Simulation summary

Within r2SCAN on HSE06 geometries, the tungsten–vacancy complex (W(Hf)–V(Zr)) in HfZrO₄ (Pc) (polar orthorhombic phase, Hf and Zr in alternate (001) planes, charge -1, spin 1/2, about C1 symmetry, nucleus: Hf with 7 O at 2.01 to 2.29 Å, 2.12 Å from the atom with the most spin) (remark: this charge is never the stable one) is found to have a spin density integrated over the atom's Voronoi cell of -0.010 electrons. In at the Mo(110)/TiN(001) coincidence interface (area per solute 0.84 nm², supercell with 12:10 surface cells, rotation angle 26.2°, in-plane strains in TiN of -1.9% and -4.1%) was studied in r2SCAN (remark: this method missed its lab check; an idealized interface, with no sites tried inside the TiN; the fracture surfaces are metastable), where its Rice-Wang strengthening energy per solute atom (positive = strengthening, negative = embrittling), solute remaining on the Mo surface equals -2.05 eV and its Δ(2γ_int), solute on the Mo fracture surface equals -0.39 J/m^2. A Zn atom (bonded to 4 O at 1.96 to 2.07 Å) in amorphous In-Ga-Zn-O (In:Ga:Zn = 1:3:6) (quenched sample no. 6, free of defects) was studied in r2SCAN with semicore states (remark: such values missed their lab check; a learned potential made the glass; the sign means little, as η is near 1), where its ⁶⁷Zn NQCC (C_Q) equals 18.2 MHz. The vacancy–hydrogen complex (V(B)–Hᵢ) in BN (F-43m) (charge +1, spin 3/2, about C3v symmetry, nucleus: B with 4 N at 1.53 to 1.57 Å, 1.53 Å from the atom with the most spin, mean of 3 alike) was studied in r2SCAN on HSE06 geometries (remark: a state with opposed spins is lower; not HSE06's ground state; in a test radical the isotropic part was over 25% off the all-electron value), where its a_iso(¹¹B) equals -8.10 MHz and its A_dip(¹¹B) (A∥ = A_iso + 2A_dip) equals 0.95 MHz.